spinel CoFe2O4 [Fd-3m], start: r²SCAN+U by G0W0 from r²SCAN+U with spin-orbit coupling -> QP band gap Eg (G0W0 on r2SCAN+U, with SOC) 1.77 eV, energy separation between spin-up and spin-down CBMs from one-shot GW on r2SCAN+U with spin-orbit interaction 2.13 eV